Computed values

crystal	case	method	remark	result
a free-standing (001) film of 6 cation layers cut from monoclinic (P21/c) HfO2	with 4 H2O taken up on each face per 26 Å² cell	one-shot HSE06 on r2SCAN+rVV10 orbitals and geometries	not checked against measurements; some molecules are loosely bound and turn easily; sensitive to the arrangement of H; the k-mesh can miss a band edge	IP (average of both sides) 7.54 eV; mean electron affinity of the two faces 1.67 eV; calculated band gap (counting any surface states) 5.88 eV
a free-standing (001) film of 12 cation layers cut from monoclinic (P21/c) Hf0.5Zr0.5O2	Hf and Zr in alternate planes, bare	one-shot HSE06 on r2SCAN+rVV10 orbitals and geometries	not checked against measurements; the k-mesh can miss a band edge	ionization energy of the surface with the higher vacuum level 8.08 eV; ionization potential (IP) at the face with the lower vacuum level 7.79 eV; electron affinity of the surface with the higher vacuum level 3.19 eV; χ (surface with lower E_vac) 2.90 eV; calculated band gap (counting any surface states) 4.89 eV
slab model of the orthorhombic Pca21 ZrO2 (101) surface (free-standing, 8 cation layers)	polar axis c, with 2 × (O replaced by 2 F) on each face per 37 Å² cell	r2SCAN+rVV10	not checked against measurements; it may have no barrier to the lower form; only metastable; the k-mesh can miss a band edge	ionisation energy of the positively polarised face 7.37 eV; IE of the P⁻ face 9.82 eV; depth of the conduction band minimum below the vacuum level of the positive polar face 3.89 eV; P− surface electron affinity 6.34 eV; calculated band gap (counting any surface states) 3.48 eV